Crystal & Symmetry & Functional & Result \\
\hline
GaAl5Sb6 & P-4m2 & r²SCAN & crystallographic density D$_x$ 4.395 g cm⁻³; ⟨d$_{NN}$⟩ 2.673 Å; unit cell dimension a 4.370 Å; unit-cell parameter c 18.50 Å; average nearest-neighbor distance at the 4-coordinate Sb site 2.674 Å \\
MoNb$_2$W & No. 99 & r²SCAN & crystallographic density D$_x$ 11.54 g cm⁻³; ⟨d$_{NN}$⟩ 2.770 Å; unit cell dimension a 3.213 Å; unit-cell parameter c 6.487 Å; average nearest-neighbor distance at the 14-coordinate Nb site 2.989 Å \\